When La3YBiSb3 (Amm2) is calculated with r2SCAN meta-GGA, the enthalpy of formation is -1.44 eV atom⁻¹.